First-principles data

Sr2HfSnO6 (I4/m) / MACE-MPA-0 (machine-learned potential) / lowest optical phonon frequency at Γ (imaginary shown as negative): -75.14 cm-1
PbSi2C2Sn (P3m1) / SevenNet-l3i5 (machine-learned potential) / lowest optical phonon frequency at Γ (imaginary shown as negative): 25.18 cm-1